Computed values

Ir$_{6}$RhSc in Fm$\bar{3}$m, no. 225 / r²SCAN / abs. cross section per particle volume (small sphere in water, 400–700 nm): 10 μm²/μm³ / abs. cross section per particle volume (small sphere in water, 700–1350 nm): 2.1 μm²/μm³
Cu$_{6}$Sc$_{5}$Y in Immm, no. 71 / r²SCAN / abs. cross section per particle volume (small sphere in water, 400–700 nm): 27 μm²/μm³ / abs. cross section per particle volume (small sphere in water, 700–1350 nm): 8.7 μm²/μm³
InCuLa$_{4}$ in C2/c, no. 15 / r²SCAN / abs. cross section per particle volume (small sphere in water, 400–700 nm): 20 μm²/μm³ / abs. cross section per particle volume (small sphere in water, 700–1350 nm): 4.1 μm²/μm³
ZrTeS in C2/m, no. 12 / r²SCAN+rVV10 / abs. cross section per particle volume (small sphere in water, 400–700 nm): 17 μm²/μm³ / abs. cross section per particle volume (small sphere in water, 700–1350 nm): 2.4 μm²/μm³
Ti2In5 in P4/mbm / r²SCAN / abs. cross section per particle volume (small sphere in water, 400–700 nm): 12 μm²/μm³ / abs. cross section per particle volume (small sphere in water, 700–1350 nm): 4.2 μm²/μm³
Na2CaZnBi2 in Pmc21 / r²SCAN+rVV10 / abs. cross section per particle volume (small sphere in water, 400–700 nm): 8.5 μm²/μm³ / abs. cross section per particle volume (small sphere in water, 700–1350 nm): 1.5 μm²/μm³
Cu$_{3}$Ni$_{4}$Fe in I4/mmm, no. 139 / r²SCAN / abs. cross section per particle volume (small sphere in water, 400–700 nm): 16 μm²/μm³ / abs. cross section per particle volume (small sphere in water, 700–1350 nm): 3.9 μm²/μm³
Cu$_{4}$PtZr in F$\bar{4}$3m, no. 216 / r²SCAN / abs. cross section per particle volume (small sphere in water, 400–700 nm): 11 μm²/μm³ / abs. cross section per particle volume (small sphere in water, 700–1350 nm): 8.2 μm²/μm³
CaTiIr2Si in I-4m2 / r²SCAN / abs. cross section per particle volume (small sphere in water, 400–700 nm): 12 μm²/μm³ / abs. cross section per particle volume (small sphere in water, 700–1350 nm): 6.8 μm²/μm³
YSbTe in P4/nmm, no. 129 / r²SCAN+rVV10 / abs. cross section per particle volume (small sphere in water, 400–700 nm): 14 μm²/μm³ / abs. cross section per particle volume (small sphere in water, 700–1350 nm): 6.9 μm²/μm³
Pt$_{3}$Pd$_{4}$P$_{2}$ in P$\bar{1}$, no. 2 / r²SCAN / abs. cross section per particle volume (small sphere in water, 400–700 nm): 17 μm²/μm³ / abs. cross section per particle volume (small sphere in water, 700–1350 nm): 4.9 μm²/μm³
GaMgCu$_{2}$S$_{4}$ in I$\bar{4}$2m, no. 121 / r²SCAN / abs. cross section per particle volume (small sphere in water, 400–700 nm): 2.4 μm²/μm³ / abs. cross section per particle volume (small sphere in water, 700–1350 nm): 16 μm²/μm³